Computed values

## Zn4SSeTe2 (space group P3m1), neutral tellurium vacancy (V(Te)) (site 2 of 2), 32-atom supercell, elemental reference states
DFT (r2SCAN) results
formation enthalpy: 3.13 eV

## NbBr$_4$ (niobium tetrabromide) (space group No. 12), point defect $\mathrm{Te_{Br}}$ (site 3 of 3), 4.17% Te-doped
r2SCAN+D3(BJ) results
lattice constant a: 12.46 Å
cell parameter along the b axis: 7.266 Å
c lattice constant: 8.689 Å
average distance from the impurity site to the 2 nearest atoms: 2.696 Å
change in average atomic volume: 1.870 %

## AlAs (aluminum arsenide), (110) surface, film thickness 12.2 Å
DFT-PBE results
VBM depth below vacuum: 5.32 eV
experimental value: AlAs (F-43m): ionisation energy = 6 eV

## ScAlN2 (space group P4/mmm), (110) surface, 6.5 Å film
DFT (LDA) results
VBM depth below vacuum: 3.80 eV

## TiRuO4 (space group P-421m), neutral Ru vacancy, 24-atom cell, from the pure elements
DFT (LDA) results
remark: doubtful: it includes the strain energy of another functional's geometry
formation enthalpy: 4.79 eV

## TaWMo (space group No. 156)
DFT-PBEsol results
remark: doubtful: it includes the strain energy of another functional's geometry
formation energy: -0.08 eV per atom

## In$_2$YAlN$_4$ (space group No. 156), neutral point defect $\mathrm{V_{N}}$ (next to 1 Al), biaxial ε$_∥$ = +1.5%, (0001) plane in the ordered lattice's basis, cell size 32 atoms
DFT-PBE results
maximum displacement of a host atom from its unrelaxed position: 0.102 Å

## WC-type vanadium nitride (space group No. 187)
DFT-PBEsol results
formation energy: -1.41 eV per atom
experimental value: VN (cubic, Fm-3m): formation enthalpy = -217 kJ/mol

## Hf$_2$TiCN$_2$ (space group No. 156), (11-20) surface, film thickness 6.3 Å
DFT (r2SCAN) results
remark: doubtful
density of states N(E) averaged over approximately E$_F$ ± 0.2 eV: 0.505 states/eV per atom

## Ba2TiSnO6 (space group Fm-3m)
DFT-PBEsol results
volume: 13.3 Å3/atom

## rock-salt ZnO (space group Fm-3m), (110) surface, 9.1 Å film
PET-OMat-S (machine-learned potential) results
E$_{surf}$: 1.36 J/m²

## Mg$_3$LiAu$_2$ (space group No. 164)
MACE-MPA-0 (machine-learned potential) results
formation energy: -0.53 eV per atom